Calculated properties

When NaCuHgSnSSe3 [P1] is calculated with r2SCAN+rVV10 (remark: doubtful: it includes the strain energy of another functional's geometry), the ΔEf is -0.53 eV per atom.